Computed values

Crystal; Symmetry; System; Functional; Remark; Result; measured
In4S2TeSe3; P1; -; DFT-r2SCAN; -; "highest zone-centre vibration of the computed cell 342.1 cm⁻¹; energy of mixing from In2STe2 and In2SSe2 in the Imm2 structure 5.436 meV/atom"; -
IrPd5As; P4/mmm; -; SevenNet-0 (machine-learned potential); without LO-TO splitting; highest zone-center phonon 209 cm-1; -
PbSn2SiO8; C2/m, No. 12; -; DFT-PBEsol; -; calculated band gap 0.31 eV; -
wurtzite CdTe; P6_3mc, No. 186; -; AM05; -; lowest optical phonon at the zone centre (negative if imaginary) 30.81 cm⁻¹; -
RuAl; I41/amd; on the lattice of RuPt; DFT (LDA); -; "density of states within about 0.2 eV of the Fermi level 1.145 states/eV per atom; mean Fermi velocity 2.840 10⁵ m/s"; -
intermetallic BaAlGaSn2; I-4m2, No. 119; -; DFT-PBEsol; -; formation energy -0.35 eV/atom; -
IrRhZnGa; F-43m; -1.5% biaxial strain in the (110) plane; MACE-MPA-0 (machine-learned potential); -; volume 13.7 Å³/atom; -
GaS (gallium sulfide); C2/m, No. 12; -; r2SCAN+D3(BJ); without LO-TO splitting; highest zone-center phonon 377 cm-1; GaS (β, P63/mmc): highest zone-centre phonon = 360.7 cm⁻¹ (293 K, A1g, Raman-active modes, Raman scattering)
CaBi2O6 (calcium bismuth oxide); P-31m, No. 162; +1% biaxial strain in the (0001) plane; MACE-MPA-0 (machine-learned potential); -; lowest optical phonon at the zone centre (negative if imaginary) 69.25 cm⁻¹; -
LaCuSi3 (lanthanum copper silicide); I4mm, No. 107; -; HSE12s; -; volume 17.9 Å³/atom; -
intermetallic CaCd3; Pm-3m, No. 221; -; DFT-r2SCAN; -; volume 24.6 Å³/atom; -
Co2GaAl; Fm-3m; -; DFT-r2SCAN; -; resistivity at 300 K 4.9 μΩ cm; -
RbK3N4F2; Cm; at 10 GPa; DFT-HSE06; -; volume 15.4 Å³/atom; -
CsAuF6; R-3m; -; PET-MAD-S 1.6 (machine-learned potential); -; lowest optical phonon at the zone centre (negative if imaginary) -56.71 cm⁻¹; -
TaNb6VSe4 (tantalum niobium vanadium selenide); I4mm, No. 107; -; HSE06+D3(BJ); -; calculated band gap 0.00 eV; -
PdLaGe2Si; I4mm, No. 107; +1% biaxial strain in the (100) plane; DFT-PBEsol; doubtful; energy relative to the unstrained cell 1.109 meV/atom; -
MnCo2Sn3; Cmmm; -1% biaxial strain in the (100) plane; DFT-r2SCAN; -; "longest distance from Sn to its first shell of neighbours 3.189 Å; strain normal to the (100) plane 0.754 %"; -
TiAl3-type Pd3In; I4/mmm; +1.5% uniaxial strain along [110]; DFT-HSE06; -; volume 16.1 Å³/atom; -
Pt2Rb4S2TeSe; Cm, No. 8; -; DFT-PBEsol; -; volume 28.5 Å³/atom; -
BaBi2O6 (barium bismuth oxide); P-31m, No. 162; -; DFT-PBEsol; -; electron effective mass 0.44 m_e; -
MoSi (molybdenum silicide); P4/nmm, No. 129; -; DFT-PBEsol; doubtful; mean Fermi velocity 4.283 10⁵ m/s; -
LiRuP2O6; R3; -; DFT-PBEsol; without LO-TO splitting; highest zone-center phonon 1149 cm-1; -
Zn3Mg2S2Se3; R3m, No. 160; -; DFT-r2SCAN; -; electron effective mass 0.18 m_e; -
intermetallic Ca2LaNi; P4mm, No. 99; -; DFT-HSE06; -; calculated band gap 0.00 eV; -